Formula  Space group  Case  Theory  Remark  Result
Mn impurity at the Sigma 11 (113) symmetric tilt boundary about [1-10] in fcc Cu  -  A = 0.85 nm² per solute  RPBE  the same calculation in r2SCAN missed its lab check  segregation energy at the most stable site, relative to a substitutional site in bulk Cu (negative = favorable segregation) -0.07 eV
native oxide of molybdenum, modeled as amorphous MoO3 with 4.1 OH per nm²  -  reaction C2H5O* → C2H4O + H* at a full inhibitor layer of ethanol (bound by EtOH + OH* → C2H5O* + H2O; 3.4 per nm²), supercell area of 1.46 nm²  transition-state theory on optB88-vdW//r2SCAN+rVV10  r2SCAN+rVV10 missed its lab check on layers' densities and losses; an upper limit; from a constrained structure, not a true saddle; one patch of a glass that a learned potential made; the loss may only thin the layer; with estimated vibrations  log10(net TOF / s⁻¹) at 150 °C, without competing reactions 0.2; log10(net TOF / s⁻¹) at 250 °C, without competing reactions 2.9; log10(net TOF / s⁻¹) at 350 °C, without competing reactions 4.7; log10(net TOF / s⁻¹) at 450 °C, without competing reactions 5.9
monoclinic (P21/c) HfO2 with Al on 12.5% and Si on 6.25% of cation sites and compensating vacancies on 3.12% of O sites  -  no applied stress, one SQS realization with cell contents Hf26Al4Si2O62  DFT (PBEsol)  not checked against measurements  calculated energy gap (counting any defect levels) 4.0 eV
amorphous In-Ga-Zn oxide (In:Ga:Zn = 3:1:1)  -  O atom (bonded to 3 In and 1 Zn; 3.25 Å from the defect) at an O vacancy holding two H (charge +2; as one H on metal and a hydroxyl; the missing O was bonded to 3 In and 1 Ga; nearest metals Ga at 1.7 Å, In at 2.3 Å, In at 2.6 Å, In at 2.9 Å and In at 3.3 Å)  DFT (r2SCAN)  not checked against measurements; a learned potential made the glass; without the cell's charged background, about 0.2 eV higher per unit of positive charge; with the core hole its sign may differ  O 1s binding energy shift in the initial-state approximation, relative to the O mean in the pristine film -0.16 eV; O 1s binding energy shift without final-state effects, relative to the same atom in the absence of the defect 0.16 eV
the reaction Mo((CH3)3CN)2N* → Mo((CH3)3CN)2* + N* on Mo/N-terminated β-Mo2N(001)  -  -  r2SCAN+rVV10//rev-vdW-DF2  the same calculation in rev-vdW-DF2 missed its lab check; the program warned about an electronic state  transition-state energy relative to the adsorbed reactant 0.81 eV
β-silicon nitride  -  Br in an interstitial position (Br_i), in the most stable geometry along its diffusion pathway  DFT (r2SCAN)  not checked against measurements  lowest principal elastic dipole moment at charge +1 and EF = Ev (positive sign: defect expands the lattice) 3.3 eV; elastic dipole tensor, middle principal component, q = +1, EF at VBM, positive if the defect expands the lattice 10.6 eV; largest principal elastic dipole component, q = +1, Fermi level referenced to and set at the VBM (positive sign for lattice dilation) 19.9 eV
hexagonal TaSi2 (tantalum disilicide)  P6_222  Si interstitial (Si_i), in an interstitial hole (non-split), lowest formation energy among the sites found  PBEsol + dilute-defect thermodynamics  not checked against measurements  apparent defect formation energy at 300 °C, stoichiometric composition 4.23 eV; effective formation energy at 300 °C with 0.2 at.% excess Si 3.17 eV; effective formation energy at 300 °C with 0.2 at.% excess Ta 5.30 eV
Si4O5N2 glass  -  one HCl molecule, single-cell bottleneck in a ring containing 7 silicon, 3 nitrogen and 4 oxygen atoms, center-to-nearest-atom distance 2.14 Å in the pristine glass, closest approach 1.55 Å between H and O  r2SCAN+rVV10  a learned potential made the glass; for the intact gas, which may also react with the glass; a lower path may be missing; the top is approximate, as no saddle converged  jump length across the barrier 4.1 Å; maximum net host-atom displacement Δr_max for the jump 0.7 Å; activation energy for that single hop out of the shallower well (coarser computational settings) 0.66 eV; energy barrier for that single jump from its lower-energy side at coarser settings 2.25 eV
otherwise uncovered Si0.5Ge0.5(001)-2×1, commensurate with the silicon lattice at −2.0% strain  -  reaction GeH2* → GeH* + H* (decomposition of an adsorbed fragment; the group's H moves to a surface Ge atom that is bonded to its site) bridging neighbouring atoms of two dimers in one row (Si and Si), surface supercell of 2.36 nm²  HSE06-D3(BJ)//r2SCAN+rVV10  not checked against measurements; a state with two lone dangling bonds may have a lower, spin-polarized form; one random arrangement of the alloy; other bonds change too  reaction energy -0.22 eV
O3/a-InGaZnO4, clean amorphous surface  -  associative (non-dissociative) adsorption at 0.86 nm⁻²  rev-vdW-DF2//r2SCAN+rVV10  not checked against measurements; the gap nearly closes, so it's sensitive to the cell and method; one small patch, and a learned potential made the glass  adsorption energy, negative when adsorption is favourable -0.78 eV
gas-phase reaction [NbH5]2 → 2 NbH5  -  -  r2SCAN-D4//PBE0-D3(BJ)  not checked against measurements  dissociation enthalpy ΔH at 298 K 291.7 kJ mol⁻¹
amorphous In-Ga-Zn oxide (In:Ga:Zn = 1:3:6)  -  O atom (bonded to 1 Ga and 3 Zn; 2.95 Å from the defect) at an O vacancy (charge 0; the missing O was bonded to 1 In and 2 Zn; nearest metals Zn at 1.6 Å, Zn at 1.7 Å, In at 1.9 Å, Zn at 3.0 Å and Zn at 3.0 Å)  DFT (r2SCAN)  such values missed their lab check; a learned potential made the glass  ¹⁷O QCC (C_Q) 2.14 MHz; quadrupolar asymmetry 0.33
α-cristobalite SiO2(101) slab bearing 4.9 single silanols (≡Si-OH) per square nanometer of surface  -  band of the bend of OH bonded to Si (mixed with the motion of the slab's own bonds; Si-O stretch of OH bonded to Si; 4 modes per cell) at the reacting site before the step O-H* + HfCp(NMe2)3 → O-Hf(C5H5)(NMe2)2* + HNMe2, simulation cell of 1.6 nm²  rev-vdW-DF2  such values missed their lab check in r2SCAN+rVV10  intensity-weighted mean harmonic frequency 963 cm-1
antiferroelectric lead zirconate  -  Ta at the Pb position (Ta_Pb), at the 4h position with 8 O nearest neighbours, average bond length 2.73 Å  hybrid DFT (HSE06)  this charge state isn't settled  distance between Ta and its nearest neighbor O in the +3 charge state 1.94 Å; Ta off-site displacement, q = +3 0.48 Å; distance between Ta and its nearest neighbor O in the +1 charge state 1.93 Å; Ta off-site displacement, q = +1 1.48 Å; distance between Ta and its nearest neighbor O in the -1 charge state 2.08 Å; Ta off-site displacement, q = -1 0.95 Å
cubic Al (aluminum)  Fm-3m  decohesion at a (111) layer of phosphorus atoms substituting for aluminum, 1 P per 4 primitive in-plane unit cells (planar density 3.63 × 10¹⁴ cm⁻²), electrically neutral cell, fracture plane between layers initially 2.30 Å apart  DFT (r2SCAN)  -  cohesive stress at a rigid separation of 0.25 Å 9.36 GPa; cohesive stress at a rigid separation of 0.45 Å 11.7 GPa; cohesive stress at a rigid separation of 0.5 Å 11.7 GPa; cohesive stress at a rigid separation of 0.65 Å 11.2 GPa; cohesive stress at a rigid separation of 0.9 Å 9.10 GPa; cohesive stress at a rigid separation of 1.4 Å 5.48 GPa
amorphous indium-zinc oxide (1:3 In:Zn)  -  O atom (bonded to 3 In; to 4 In without the defect; 2.76 Å from the defect) at an O vacancy holding two H (charge +2; as one H on metal and a hydroxyl; the missing O was bonded to 2 In and 2 Zn; nearest metals Zn at 1.8 Å, Zn at 2.3 Å, In at 2.5 Å, In at 2.6 Å and Zn at 2.8 Å)  DFT (r2SCAN)  such values missed their lab check; a learned potential made the glass  ¹⁷O QCC (C_Q) 4.20 MHz; quadrupolar asymmetry 0.87